DFT results

| crystal | space group | case | method | largest N–ligand distance in the first coordination shell [Å] | volume strain ε<sub>V</sub> [%] |
|---|---|---|---|---|---|
| Cr<sub>4</sub>N | Cmmm | 5 GPa | r2SCAN meta-GGA | 1.922 | -1.643 |